Simulation summary

Pt5AlSi (P4/mmm, #123) by DFT (r2SCAN) → elastic constant C11 332 GPa, elastic constant C12 219 GPa, elastic constant C13 173 GPa, elastic constant C33 346 GPa, elastic constant C44 98.4 GPa, elastic constant C66 137 GPa
Na2SrNpBr8 (P2/m, #10) by r2SCAN+rVV10 → first-neighbor distance r(Np–Br) 2.76 Å, first-neighbor distance r(Na–Br) 2.83 Å, first-neighbor distance r(Sr–Br) 2.91 Å
SrNi2(AsO4)2·2H2O (C2/m, #12) by r2SCAN+U → E_form -1.61 eV atom⁻¹
BaPt2Ga5 (Immm, #71) by DFT (r2SCAN) → barium electric field gradient (V_zz) 10.3 ×10²¹ V/m², Ba-site field-gradient asymmetry parameter 0.28, absolute value of eQV_zz/h at the barium nucleus 58.9 MHz, highest ν_NQR(Ba) 29.9 MHz
Ca5Al2 (Ibam, #72) by DFT (r2SCAN) → aluminum electric field gradient (V_zz) 0.22 ×10²¹ V/m², Al-site field-gradient asymmetry parameter 0.48, absolute value of eQV_zz/h at the aluminum nucleus 0.775 MHz, highest ν_NQR(Al) 0.223 MHz
CaGe(SO4)3 (R3c, #161) by DFT (r2SCAN) → splitting of the top two valence bands 0.00 eV
CsHgNiCl6 (C2) by r2SCAN+U+rVV10 shifted to the HSE06 gap → calculated energy difference ΔE (absorption onset minus band gap) 0.07 eV, direct optical absorption onset E_onset at 10 μm⁻¹ 0.91 eV, direct absorption coefficient at 589 nm 7.3 per μm, ideal PCE at 0.5 μm absorber thickness (direct transitions only) 22.9 %
CaLaRh4Sn2 (P-6m2, #187) by DFT (r2SCAN) → avg. Bader vol. (Ca) 13.4 Å3, avg. Bader vol. (La) 20.9 Å3, avg. Bader vol. (Rh) 21.6 Å3, avg. Bader vol. (Sn) 21.8 Å3